Calculated properties

Task: estimate the RPA, on RPBE's structures result for a CoRuP₂(101) slab (space group Pmn2₁, orthorhombic) (sites: 1).
Answer: E_ads(H) from the RPA -0.17 eV

Q: What does RPA, on RPBE's structures give for a NaSrPd₄Si₄(001) slab (space group P4/mmm, tetragonal) (sites: 2)?
A: The E_ads(H) from the RPA is -0.16 eV, the CO adsorption energy (RPA) is -0.07 eV and the atomic hydrogen adsorption energy minus CO adsorption energy within the random-phase approximation (RPA) is -0.09 eV.

Task: estimate the RPA, on RPBE's structures result for the (111) surface of Li2PtSn (space group F-43m) (sites: 1).
Answer: E_ads(H) from the RPA -0.35 eV

Task: estimate the RPA, on RPBE's structures result for a NiIrGe₂(101) slab (space group Pmn2₁, orthorhombic) (sites: 1).
Answer: E_ads(H) from the RPA -0.31 eV

Task: estimate the RPA, on RPBE's structures result for the (011) surface of Ni3Ga2GeSi3 (space group Cm).
Answer: E_ads(H) from the RPA -0.25 eV

Task: estimate the RPA, on RPBE's structures result for the (001) surface of Cu4Zn (space group I4/mmm) (sites: 1).
Answer: E_ads(H) from the RPA -0.09 eV, E_ads(Cl) from the RPA -1.34 eV and hydrogen adsorption energy minus chlorine adsorption energy within the random-phase approximation (RPA) 1.26 eV

Q: What does RPA, on RPBE's structures give for the (001) surface of IrAuGa (space group P4mm) (sites: 1)?
A: The E_ads(H) from the RPA is 0.06 eV.

Q: What does RPA, on RPBE's structures give for an ordered PtGe₀.₅Si₀.₅(110) slab (space group Pmc2₁, orthorhombic) (sites: 2)?
A: The E_ads(H) from the RPA is -0.59 eV, the CO adsorption energy (RPA) is -0.16 eV and the atomic hydrogen adsorption energy minus CO adsorption energy within the random-phase approximation (RPA) is -0.43 eV.

Q: What does RPA, on RPBE's structures give for a Nb₅Rh₆Sb₆(001) slab (space group Cm, monoclinic) (sites: 1)?
A: The E_ads(H) from the RPA is -0.69 eV.

Task: estimate the RPA, on RPBE's structures result for a PtGaSi(100) slab (space group P4/nmm, tetragonal) (sites: 2).
Answer: E_ads(H) from the RPA -0.49 eV, CO adsorption energy (RPA) -0.59 eV and atomic hydrogen adsorption energy minus CO adsorption energy within the random-phase approximation (RPA) 0.10 eV

Q: What does RPA, on RPBE's structures give for the (001) surface of PdAg3 (space group Pmm2) (sites: 1)?
A: The E_ads(H) from the RPA is -0.44 eV.

Q: What does RPA, on RPBE's structures give for an ordered Mg₀.₅Zn₀.₅HfAl₄(001) slab (space group Pmmm, orthorhombic) (sites: 1)?
A: The E_ads(H) from the RPA is 0.02 eV, the E_ads(N) from the RPA is -1.29 eV and the hydrogen adsorption energy minus nitrogen adsorption energy within the random-phase approximation (RPA) is 1.31 eV.

Task: estimate the RPA, on RPBE's structures result for a NiIrGa₂(110) slab (space group Fm3̄m, cubic) (sites: 1).
Answer: E_ads(H) from the RPA -0.39 eV

Task: estimate the RPA, on RPBE's structures result for a Pt₂BiSb(100) slab (space group Pbcm, orthorhombic).
Answer: E_ads(H) from the RPA -0.10 eV

Q: What does RPA, on RPBE's structures give for a NbRh₄Ga₃(100) slab (space group P2₁/m, monoclinic) (sites: 1)?
A: The E_ads(H) from the RPA is -0.70 eV.

Q: What does RPA, on RPBE's structures give for a NiPt₂Si₆(0001) slab (space group P3̄m1, trigonal) (sites: 2)?
A: The E_ads(H) from the RPA is -0.33 eV, the CO adsorption energy (RPA) is 0.12 eV and the atomic hydrogen adsorption energy minus CO adsorption energy within the random-phase approximation (RPA) is -0.45 eV.

Task: estimate the RPA, on RPBE's structures result for a BaPd₃Si(011) slab (space group Imma, orthorhombic).
Answer: E_ads(H) from the RPA -0.90 eV, CO adsorption energy (RPA) -1.42 eV and atomic hydrogen adsorption energy minus CO adsorption energy within the random-phase approximation (RPA) 0.52 eV

Q: What does RPA, on RPBE's structures give for a Hf₂AlSi₃(001) slab (space group Amm2, orthorhombic) (sites: 1)?
A: The E_ads(H) from the RPA is 0.12 eV, the E_ads(N) from the RPA is -0.55 eV and the hydrogen adsorption energy minus nitrogen adsorption energy within the random-phase approximation (RPA) is 0.67 eV.

Task: estimate the RPA, on RPBE's structures result for the (10-10) surface of Rh6Sn5B2 (space group P-62m) (sites: 1).
Answer: E_ads(H) from the RPA -0.33 eV

Task: estimate the RPA, on RPBE's structures result for a NiGaSi(111) slab (space group F4̄3m, cubic) (sites: 2).
Answer: E_ads(H) from the RPA -0.49 eV

Task: estimate the RPA, on RPBE's structures result for a Ni₃GaGe₄Si(101) slab (space group Imm2, orthorhombic) (sites: 2).
Answer: E_ads(H) from the RPA -0.09 eV, CO adsorption energy (RPA) -0.15 eV and atomic hydrogen adsorption energy minus CO adsorption energy within the random-phase approximation (RPA) 0.05 eV

Task: estimate the RPA, on RPBE's structures result for a RuPt(001) slab (space group P4/nmm, tetragonal).
Answer: E_ads(H) from the RPA -0.45 eV, CO adsorption energy (RPA) -1.14 eV and atomic hydrogen adsorption energy minus CO adsorption energy within the random-phase approximation (RPA) 0.68 eV

Q: What does the study of adsorption in the RPA (on RPBE's orbitals and r²SCAN's structures) give for the (010) surface of Ca2HfO4 (space group Pbam) (sites: 1)?
A: The E_ads(H) from the RPA is 0.97 eV.

Task: estimate the RPA, on RPBE's structures result for a Pt₃Ga₂Si₄(101) slab (space group Imm2, orthorhombic) (sites: 2).
Answer: E_ads(H) from the RPA -0.24 eV, CO adsorption energy (RPA) -0.12 eV and atomic hydrogen adsorption energy minus CO adsorption energy within the random-phase approximation (RPA) -0.11 eV